## Li4ErTm3Te8 (R-3m)
r2SCAN+rVV10 shifted to the HSE06 gap results
n<sub>∞</sub>: 2.76
electronic dielectric constant: 7.60
real refractive index (589 nm): 3.11
static electronic birefringence: 0.137
birefringence at a wavelength of 589 nm: 0.265
direct absorption onset at α = 1 μm⁻¹: 2.90 eV